Relaxed structures from a DFT study of these cases:
- a 2-atom Sb cluster on bare ZrN(100)
- a single Sb adatom on bare ZrN(100)
- a 3-atom Sb cluster on bare ZrN(100)
- a 4-atom Sb cluster on bare ZrN(100)
- a 5-atom Sb cluster on bare ZrN(100)
- a 6-atom Sb cluster on bare ZrN(100)

They can include metastable forms and reference structures, such as a clean host or a free molecule. Learned potentials proposed many of the starting structures, and made any amorphous part.

A slab (N52Sb6Zr52), relaxed in RPBE with the first 52 atoms held:
110
Lattice="11.6696 0 0 0 11.6696 0 0 0 25.4" pbc="T T F"
N 0 0 2
Zr 2.244 0.449 2
N 4.488 0.898 2
Zr 6.732 1.346 2
N 8.977 1.795 2
Zr 11.221 2.244 2
N 1.795 2.693 2
Zr 4.04 3.142 2
N 6.284 3.591 2
Zr 8.528 4.04 2
N 10.772 4.488 2
Zr 1.346 4.937 2
N 3.591 5.386 2
Zr 5.835 5.835 2
N 8.079 6.284 2
Zr 10.323 6.732 2
N 0.898 7.181 2
Zr 3.142 7.63 2
N 5.386 8.079 2
Zr 7.63 8.528 2
N 9.874 8.977 2
Zr 0.449 9.425 2
N 2.693 9.874 2
Zr 4.937 10.323 2
N 7.181 10.772 2
Zr 9.425 11.221 2
Zr 0 0 4.289
N 2.244 0.449 4.289
Zr 4.488 0.898 4.289
N 6.732 1.346 4.289
Zr 8.977 1.795 4.289
N 11.221 2.244 4.289
Zr 1.795 2.693 4.289
N 4.04 3.142 4.289
Zr 6.284 3.591 4.289
N 8.528 4.04 4.289
Zr 10.772 4.488 4.289
N 1.346 4.937 4.289
Zr 3.591 5.386 4.289
N 5.835 5.835 4.289
Zr 8.079 6.284 4.289
N 10.323 6.732 4.289
Zr 0.898 7.181 4.289
N 3.142 7.63 4.289
Zr 5.386 8.079 4.289
N 7.63 8.528 4.289
Zr 9.874 8.977 4.289
N 0.449 9.425 4.289
Zr 2.693 9.874 4.289
N 4.937 10.323 4.289
Zr 7.181 10.772 4.289
N 9.425 11.221 4.289
N 11.667 0.003 6.636
Zr 2.248 0.456 6.624
Zr 6.724 1.384 6.616
Zr 11.206 2.243 6.625
Zr 4.076 3.155 6.619
N 6.282 3.592 6.638
Zr 8.484 4.042 6.631
Zr 1.359 4.937 6.622
Zr 5.849 5.807 6.637
Zr 10.306 6.72 6.612
N 0.897 7.178 6.65
Zr 3.163 7.621 6.627
Zr 7.616 8.499 6.604
Zr 0.457 9.426 6.624
N 2.7 9.874 6.642
Zr 4.936 10.326 6.612
Zr 9.421 11.233 6.613
N 4.491 0.903 6.68
N 8.966 1.801 6.68
N 1.803 2.698 6.668
N 10.76 4.487 6.688
N 3.602 5.383 6.686
N 8.077 6.281 6.69
N 5.393 8.072 6.71
N 9.87 8.973 6.674
N 7.179 10.776 6.697
N 6.722 1.338 8.811
N 4.051 3.142 8.838
N 8.52 4.019 8.832
N 5.855 5.792 8.841
Zr 0.918 7.187 8.839
N 7.662 8.579 8.79
Zr 2.685 9.882 8.843
Zr 0.001 11.667 8.837
Zr 1.768 2.69 8.857
Zr 10.78 4.498 8.876
N 10.32 6.73 8.927
Zr 9.887 8.976 8.862
N 4.934 10.338 8.94
Zr 7.178 10.765 8.89
N 2.245 0.46 8.994
Zr 4.483 0.926 8.957
Zr 8.964 1.793 8.971
N 11.211 2.251 8.996
N 1.34 4.938 8.975
Zr 3.614 5.357 8.971
N 3.161 7.626 9.003
Zr 5.375 8.09 9.001
N 0.448 9.42 9.01
N 9.413 11.215 8.958
Zr 8.036 6.277 9.114
Zr 6.298 3.564 9.529
Sb 7.054 8.017 11.523
Sb 5.122 1.825 11.938
Sb 7.989 2.114 11.913
Sb 4.25 4.545 11.893
Sb 8.22 4.963 11.865
Sb 6.14 6.04 13.487

A slab (N52Sb6Zr52), relaxed in PBEsol with the first 52 atoms held:
110
Lattice="11.6696 0 0 0 11.6696 0 0 0 25.4" pbc="T T F"
N 0 0 2
Zr 2.244 0.449 2
N 4.488 0.898 2
Zr 6.732 1.346 2
N 8.977 1.795 2
Zr 11.221 2.244 2
N 1.795 2.693 2
Zr 4.04 3.142 2
N 6.284 3.591 2
Zr 8.528 4.04 2
N 10.772 4.488 2
Zr 1.346 4.937 2
N 3.591 5.386 2
Zr 5.835 5.835 2
N 8.079 6.284 2
Zr 10.323 6.732 2
N 0.898 7.181 2
Zr 3.142 7.63 2
N 5.386 8.079 2
Zr 7.63 8.528 2
N 9.874 8.977 2
Zr 0.449 9.425 2
N 2.693 9.874 2
Zr 4.937 10.323 2
N 7.181 10.772 2
Zr 9.425 11.221 2
Zr 0 0 4.289
N 2.244 0.449 4.289
Zr 4.488 0.898 4.289
N 6.732 1.346 4.289
Zr 8.977 1.795 4.289
N 11.221 2.244 4.289
Zr 1.795 2.693 4.289
N 4.04 3.142 4.289
Zr 6.284 3.591 4.289
N 8.528 4.04 4.289
Zr 10.772 4.488 4.289
N 1.346 4.937 4.289
Zr 3.591 5.386 4.289
N 5.835 5.835 4.289
Zr 8.079 6.284 4.289
N 10.323 6.732 4.289
Zr 0.898 7.181 4.289
N 3.142 7.63 4.289
Zr 5.386 8.079 4.289
N 7.63 8.528 4.289
Zr 9.874 8.977 4.289
N 0.449 9.425 4.289
Zr 2.693 9.874 4.289
N 4.937 10.323 4.289
Zr 7.181 10.772 4.289
N 9.425 11.221 4.289
Zr 10.308 6.721 6.549
Zr 7.617 8.5 6.547
N 11.668 0.002 6.58
Zr 2.248 0.456 6.56
N 4.49 0.904 6.617
Zr 6.725 1.381 6.557
N 8.968 1.798 6.617
Zr 11.206 2.242 6.559
N 1.801 2.699 6.61
Zr 4.077 3.154 6.56
N 6.282 3.59 6.637
Zr 8.484 4.039 6.565
N 10.763 4.486 6.627
Zr 1.357 4.938 6.556
N 3.598 5.384 6.619
Zr 5.845 5.808 6.568
N 8.079 6.282 6.626
N 0.896 7.18 6.592
Zr 3.161 7.623 6.56
N 5.392 8.076 6.639
N 9.87 8.973 6.615
Zr 0.455 9.428 6.559
N 2.698 9.875 6.585
Zr 4.936 10.328 6.552
N 7.179 10.774 6.629
Zr 9.421 11.232 6.552
N 6.726 1.304 8.711
N 4.017 3.145 8.739
N 8.551 4.021 8.725
N 5.85 5.817 8.723
Zr 0.916 7.188 8.736
N 7.667 8.589 8.696
Zr 2.687 9.882 8.739
Zr 0.003 11.667 8.735
Zr 4.481 0.918 8.84
Zr 8.972 1.787 8.848
Zr 1.775 2.693 8.755
Zr 10.773 4.498 8.775
Zr 3.609 5.366 8.846
N 10.33 6.735 8.813
Zr 9.883 8.976 8.763
N 4.928 10.337 8.831
Zr 7.177 10.765 8.787
N 9.418 11.214 8.844
N 2.243 0.458 8.873
N 11.216 2.248 8.872
N 1.337 4.941 8.854
Zr 8.041 6.282 8.943
N 3.155 7.631 8.88
Zr 5.369 8.086 8.867
N 0.448 9.422 8.886
Zr 6.304 3.574 9.283
Sb 7.086 7.981 11.305
Sb 4.39 4.586 11.638
Sb 8.169 4.953 11.6
Sb 5.147 1.889 11.692
Sb 7.951 2.158 11.682
Sb 6.198 6.03 13.275
